Simulation summary

Compound & Symmetry & Case & Functional & Remark & Relative energy E_rel (reference: Fmm2 ordering) [meV per atom] \\
\hline
Cd2Zn2SeTe3 & Pmm2 & - & WC & doubtful: it includes the strain energy of another functional's geometry & 2.425 \\
Ag2HgSnS2Se2 & Cm & - & HSE06 & doubtful: it includes the strain energy of another functional's geometry & -0.788 \\
Zr2Ti2Si3GeTe4 & C2 & - & HSE06 & doubtful: it includes the strain energy of another functional's geometry & -1.963 \\
Cu2HgSnS2Se2 & C2 & - & PET-OMat-S (machine-learned potential) & - & 2.249 \\
Ag2HgSiSe2Te2 & Cm & Cm order with 50% unlike pairs & r²SCAN & - & -0.096 \\
Li2CdGeSe2Te2 & C2 & - & PBEsol & - & -8.679 \\
Na4C4P3N & Pmm2 & - & LDA & doubtful: it includes the strain energy of another functional's geometry & -20.48 \\
Ag2SnSiTe4 & P1 & - & HSE06 & doubtful: it includes the strain energy of another functional's geometry & 59.34 \\
Mn3Al3SiGe2 & Aem2 & - & PBEsol0 & doubtful: it includes the strain energy of another functional's geometry & -2.227 \\
ScMo2AlIn3 & Cmmm & Cmmm order with 25% unlike pairs & PET-OMat-S (machine-learned potential) & - & -12.54 \\
Ag2SbGaTe4 & Aem2 & - & PBEsol & - & 30.55 \\
Ag3ZrSe4 & Pc & - & r²SCAN & doubtful: it includes the strain energy of another functional's geometry & 22.26 \\
Ag2CdSiSe2Te2 & Pm & - & HSE06 & - & -1.235 \\
Cu2CdSnS2Se2 & Pc & - & rMS-RPBEl & doubtful: it includes the strain energy of another functional's geometry & -1.834 \\
Zr4N4BrClI2 & C2 & - & HSE06+D3 & - & -9.684 \\
Cu2HgSiSe2Te2 & Aem2 & - & MS-PBEl & doubtful: it includes the strain energy of another functional's geometry & 22.77 \\
Mg2Pt4AlGa3 & Pmm2 & - & BEEF-vdW & doubtful: it includes the strain energy of another functional's geometry & 1.654 \\
Cu2ZnTiS2Se2 & C2 & - & HSE06 & doubtful: it includes the strain energy of another functional's geometry & -1.017 \\
Ag2CdSnSe2Te2 & C2 & - & OFR2 & doubtful: it includes the strain energy of another functional's geometry & -5.840 \\
Li2HgSnS2Te2 & C2 & - & PET-OMAD-S+D3(BJ) (machine-learned potential) & - & -6.542 \\
Li2HgSiS2Se2 & Ama2 & - & PBE0 & doubtful: it includes the strain energy of another functional's geometry & 8.499 \\